{"compound": "NbWSe4", "space_group": "P-6m2, hexagonal", "method": "DFT (PBE)", "density of states within about 0.4 eV of the Fermi energy [states/eV per atom]": 0.399}
{"compound": "MgZn5O6", "space_group": "Cm", "system": "Fe substituting for Zn (site 3 of 5), 10% Fe", "method": "PBE0", "calculated largest energy gap near the Fermi level [eV]": 1.555, "calculated highest occupied to lowest unoccupied eigenvalue gap [eV]": 1.222, "net spin magnetization integrated over the cell [μ_B]": 4, "largest atomic spin magnetic moment [μ_B]": 3.281}